Simulation summary

DFT-r2SCAN gives Ti3Ta3C4N2 [P4mm] an E_form of -1.15 eV atom⁻¹.
DFT-r2SCAN gives Na2Zn2PAs [P-6m2] an E_form of -0.54 eV atom⁻¹.
DFT-HSE06 gives LaCuTe [P-6m2, #187] an E_form of -0.97 eV atom⁻¹.
OFR2 predicts that Ta2SiC [Immm, #71] has an E_form of -0.20 eV atom⁻¹.
r²SCAN+D3(BJ)-ATM gives CuAl [P6/mmm, #191] an E_form of -0.15 eV atom⁻¹. In experiments on CuAl (C2/m), the formation enthalpy is -9.5 kcal/mol (298 K).
DFT-HSE06 predicts that MgHfPtZn [F-43m] has an E_form of -0.70 eV atom⁻¹.
r²SCAN-L predicts that ZrAuAl5 [P4/mmm, #123] has an E_form of -0.29 eV atom⁻¹.
AM05 predicts that ordered Mg0.5Cd0.5S [I-42d, #122] has an E_form of -0.98 eV atom⁻¹.
SOGGA gives Ba2SbBr [P4/mmm, #123] an E_form of -1.51 eV atom⁻¹.
r²SCAN+rVV10 predicts that NbSnS2Se2 [P-3m1, #164] has an E_form of -0.76 eV atom⁻¹.
optB88-vdW gives ordered In0.25Ga0.5Al0.25Sb [I-4, #82] (remark: doubtful: it includes the strain energy of another functional's geometry) an E_form of -0.15 eV atom⁻¹.
DFT-PBEsol gives SnCSi3 [Cm, #8] an E_form of 0.29 eV atom⁻¹.
MACE-MPA-0 (machine-learned potential) gives Au2ZnSiSe2S2 [C2] (remark: doubtful: it relaxed to a cell whose proportions differ from the given one's by over 8%) an E_form of -0.32 eV atom⁻¹.
TM predicts that Pb3Se2Te [P-3m1, #164] has an E_form of -0.50 eV atom⁻¹.
DFT-PBEsol predicts that ScSb2O4Cl [P4/mmm, #123] has an E_form of -2.08 eV atom⁻¹.
DFT-r2SCAN gives ordered Ba0.75Sr0.25O2 [Immm, #71] an E_form of -2.07 eV atom⁻¹.